Computed values

KHgF4 [I4/mcm] | r2SCAN meta-GGA | ΔE_hull 0.0 meV per atom | E_coh per atom 2.74 eV atom⁻¹ | calculated density 5.21 g cm⁻³ | ΔE_f with SOC -1.946 eV atom⁻¹